Computed values

a 4-atom Ru cluster on α-cristobalite SiO2(101) with 4.9 Cl per nm², unreacted with the surface by PBEsol (remark: the same calculation in r2SCAN+rVV10 missed its lab check; may include a change of the surface itself; rests on an intact structure that is metastable against reacting with the surface; the flat form may be barely stable, or a saddle; the flat form isn't level) → ΔE(upright or heaped − flat-lying) -0.20 eV